crystal, system, functional, remark, result
[Mn(NH₃)₂(OH)(H₂O)₃]⁺(aq), "high-spin octahedral, S = 5/2", B3LYP-D4/C-PCM with 12 explicit outer waters, -, mean bond length from Mn to ammonia 2.259 Å; mean bond length from Mn to hydroxide 2.137 Å; mean bond length from Mn to water 2.305 Å; number of hydrogen bonds donated to the outer waters 7; number of hydrogen bonds accepted from the outer waters 4
aqueous [Mn(NH3)2(H2O)4]²⁺, "octahedral, sextet", B3LYP-D4/C-PCM with 12 explicit outer waters, -, mean bond length from Mn to ammonia 2.252 Å; mean bond length from Mn to water 2.254 Å; number of hydrogen bonds donated to the outer waters 8; number of hydrogen bonds accepted from the outer waters 2
[Mn(NH₃)(OH)(H₂O)₄]2+ cation in aqueous media, "oct., mult. = 5", B3LYP-D4/C-PCM with 12 explicit outer waters, a structure keeps a stray imaginary mode, mean bond length from Mn to ammonia 2.065 Å; mean bond length from Mn to hydroxide 1.851 Å; mean bond length from Mn to water 2.120 Å; number of hydrogen bonds donated to the outer waters 8; number of hydrogen bonds accepted from the outer waters 4